Calculated properties

## single Rh adatom at an In-substituted B-type step of Rh(111), with every second edge atom replaced by In
r2SCAN+rVV10 results
remark: this method missed its lab check on metal adatoms; the adatom is metastable, as it's lower once it enters or rearranges the surface; the slab's magnetism may be an artefact; the added element's arrangement is assumed
E$_{ad}$ at the lower side of the step edge (isolated-atom reference, negative = stable): -5.035 eV

## single Cu adatom at an Bi-substituted B-type step of Cu(111), with every second edge atom replaced by Bi
RPBE results
remark: the same calculation in r2SCAN+rVV10 missed its lab check on metal adatoms; the adatom is metastable, as it's lower once it enters or rearranges the surface; the adatom is partly embedded, or the surface buckles under it; the added element's arrangement is assumed
E$_{ad}$ at the lower side of the step edge (isolated-atom reference, negative = stable): -2.677 eV